Simulation summary

transition-state theory on rev-vdW-DF2//r2SCAN+rVV10 run on bare TiN(100) surface, reaction C4H10N* → C4H8 + NH2* at a full inhibitor layer of butylamine (bound by BuNH2 → C4H10N* + ½ H2; 5.6 per nm²), 1.78 nm² supercell (remark: r2SCAN+rVV10 missed its lab check on layers' densities and losses; with estimated vibrations) finished: base-10 logarithm of the forward rate constant in s⁻¹ at 250 °C = -9.2
transition-state theory on ωB97M-V//r2SCAN+rVV10 run on amorphous SiO2 with 4.1 OH per nm², reaction C6H6O3P* + H* → C6H6 + HO3P* at a full inhibitor layer of phenylphosphonic acid (bound by PhPO3H2 + OH* → PC6H6O3* + H2O; 3.4 per nm²), 1.45 nm² cell (remark: r2SCAN+rVV10 missed its lab check on layers' densities and losses; one patch of a glass that a learned potential made; other bonds change too; the slab has a lower form; with estimated vibrations) finished: base-10 logarithm of the forward rate constant in s⁻¹ at 250 °C = -19.8